## otherwise H-passivated (110) surface of Si, band of the rock of SiH3 bonded to Si (2 modes per cell) at the reacting site after the step Si2H6(g) → Si2H5* + H* (at two bonded surface atoms (bare Si and bare Si)), cell area 1.3 nm²
rev-vdW-DF2 results
remark: not checked against measurements; the product may have lower forms
out-of-plane IR intensity per cell: 11 km/mol